Calculated properties

Formula & Symmetry & Theory & Magnetic moment [μB per atom] \\
\hline
VMg$_{14}$CaO$_{16}$ & P4/mmm & r²SCAN+U & 0.00 \\
Sc4NiRu & P4/mmm & r2SCAN meta-GGA & 0.00 \\
Ga$_{2}$Cr$_{3}$VC$_{2}$ & P3m1 & r2SCAN meta-GGA & 0.00 \\
CoCuK$_{2}$Cl$_{6}$ & P$\bar{1}$ & r²SCAN+U & 0.00 \\